Crystal & Symmetry & Case & Theory & Remark & Result \\
\hline
zinc blende SiGe & - & C at an interstitial site (C_i), an ordered alloy, charge +1, spin 1/2, about C2v symmetry, nucleus: Si with 1 C at 1.84 Å and 3 Ge at 2.38 to 2.52 Å, 1.84 Å from the atom with the most spin, mean of 2 alike & hybrid DFT (HSE06) & sensitive to the k-mesh & net unpaired spin inside the atomic Voronoi polyhedron 0.009 electrons; site-projected net spin of s character (PAW sphere) -0.004 electrons; site-projected net spin of p character (PAW sphere) -0.012 electrons; Nd↑ − Nd↓ in the atom's PAW sphere 0.012 electrons \\
C & Fd-3m & Al on C's site, charge 0, spin 1/2, about C3v symmetry, nucleus: C with 4 C at 1.54 Å, 2.73 Å from the atom with the most spin, mean of 3 alike & r²SCAN on HSE06 geometries & - & net unpaired spin inside the atomic Voronoi polyhedron 0.000 electrons \\